First-principles data

| Formula | Case | Theory | Remark | Harmonic wavenumber [cm-1] |
|---|---|---|---|---|
| β-Si3N4(0001) surface terminated with 6.0 NH2 and 6.0 NH per nm² | band of the Mo-N stretch of N bonded to Mo and Si (mixed with the Si-N stretch of N bonded to Mo and Si; twist of NH2 bonded to two Si; one mode per cell) at the reacting site before the step N-MoF5* + NH3 → N-MoF4(NH2)* + HF (earlier: MoF6 binds at N-H and loses F as HF; one surface proton had also moved), cell covering 1.5 square nanometres | r2SCAN+rVV10 | such values missed their lab check in r2SCAN+rVV10 | 1108 |